Calculated properties

| Compound | Space group | Method | Remark | Mixing energy relative to C7NH3S and C7NH3Se in the P1 structure [meV/atom] |
|---|---|---|---|---|
| C14N2H6SeS | P1, no. 1 | r2SCAN+rVV10 | doubtful: it includes the strain energy of another functional's geometry | 0.548 |